Computed values

With r²SCAN, we obtain for Sc2InSe (space group R-3m, #166) a cell length a of 3.686 Å and a c-axis lattice parameter of 22.85 Å.
Calculations on a substitutional rubidium impurity at the barium site (Rb_Ba) in BaLaZn2Si2 (space group P-3m1, #164) (25% Rb doping) with r²SCAN yield a cell length a of 4.269 Å, a c-axis lattice parameter of 9.416 Å, an average of the 12 shortest interatomic distances from the doping site of 3.597 Å and an atomic volume change ΔΩ/Ω_0 of 0.681 %.
Experiment gives Y5Si3 (P63/mcm) a = 8.403, c = 6.303 Å (Mn5Si3 type). With r²SCAN, we obtain for Mn5Si3-type Y5Si3 a cell length a of 8.456 Å and a c-axis lattice parameter of 6.399 Å.
Calculations on a substitutional gallium impurity at the carbon site (Ga_C) in B6C (space group R-3m, #166) (12.5% Ga doping) with r²SCAN yield a cell length a of 5.549 Å, a c-axis lattice parameter of 12.28 Å, an average of the 3 shortest interatomic distances from the doping site of 2.077 Å and an atomic volume change ΔΩ/Ω_0 of 0.796 %.
With r²SCAN, we obtain for a substitutional sulfur impurity at the nitrogen site (S_N) in Ti4InGeN2 (space group P-6m2, #187) (1 out of 8) a cell length a of 3.105 Å, a c-axis lattice parameter of 13.39 Å, an average of the 6 shortest interatomic distances from the doping site of 2.279 Å and an atomic volume change ΔΩ/Ω_0 of 3.310 %.
Calculations on a substitutional nickel impurity at the silicon site (Ni_Si) in chalcopyrite cadmium silicon arsenide (space group I-42d, #122) (1 out of 10) with r²SCAN yield a cell length a of 5.882 Å, a c-axis lattice parameter of 11.03 Å, an average of the 4 shortest interatomic distances from the doping site of 2.288 Å and an atomic volume change ΔΩ/Ω_0 of -0.430 %.
Calculations on Ir substituting for Co (next to 8 Co and 4 Cr) in CrCo3 (space group P4/mmm) (1 in 24) with r²SCAN (remark: doubtful) yield a cell length a of 2.518 Å, a c-axis lattice parameter of 7.255 Å, an average of the 12 shortest interatomic distances from the doping site of 2.578 Å and an atomic volume change ΔΩ/Ω_0 of 5.254 %.
With GGA-PBEsol, we obtain for a substitutional rhodium impurity at the cobalt site (Rh_Co) (14-fold site) in RuCo2Ni2Al5 (space group Cm, #8) (1 out of 6) a cell length a of 7.070 Å, a lattice constant b of 4.080 Å, a c-axis lattice parameter of 8.659 Å, an average of the 14 shortest interatomic distances from the doping site of 2.691 Å and an atomic volume change ΔΩ/Ω_0 of 1.101 %.
With r²SCAN, we obtain for Ta4PdIr11 (space group P4/mmm, #123) (middle dopant pair) a cell length a of 7.824 Å, a c-axis lattice parameter of 7.756 Å and a shortest Pd···Pd pair distance d_min of 3.878 Å.
With r²SCAN, we obtain for In3Al3PSb5 (space group P3m1, #156) a cell length a of 4.412 Å and a c-axis lattice parameter of 21.86 Å.
With r²SCAN, we obtain for SrVNiAs2 (space group I-4m2) a cell length a of 3.973 Å and a c-axis lattice parameter of 12.51 Å.
With r²SCAN, we obtain for a substitutional zirconium impurity at the titanium site (Zr_Ti) (site 4 of 4) in Hf3Ti4N7 (space group I4mm, #107) (25% Zr doping) a cell length a of 3.137 Å, a c-axis lattice parameter of 30.95 Å, an average of the 6 shortest interatomic distances from the doping site of 2.261 Å and an atomic volume change ΔΩ/Ω_0 of 3.308 %.